Simulation summary

La₄Pd₄Zn₃Sn in No. 6 by rev-vdW-DF2 (remark: doubtful: it includes the strain energy of another functional's geometry) → energy of mixing from LaPdZn and LaPdSn in the Pnma structure 11.01 meV/atom